First-principles data

* Q³ α-cristobalite SiO$_2$(101) surface (4.9 SiOH nm⁻²), band of the antisymmetric C-H stretch of CH3 bonded to O (6 modes per cell) at the reacting site after the step O-H* + Hf(OMe)4 → O-Hf(OMe)3* + MeOH, supercell cross-section 1.6 nm²: rev-vdW-DF2 (remark: not checked against measurements; the product may have lower forms) integrated IR absorption intensity per cell, polarised along the surface normal 38 km/mol
* Si (001) (2×1 phase, H-capped elsewhere), band of the umbrella of SiH3 bonded to Ge (one mode per cell) at the reacting site after the step SiH3CH3(g) → SiH3* + CH3* (at the two atoms of one dimer (bare Ge and bare Ge)), supercell cross-section 2.4 nm²: DFT (PBEsol) (remark: not checked against measurements; the product may have lower forms) integrated IR absorption intensity per cell, polarised along the surface normal 110 km/mol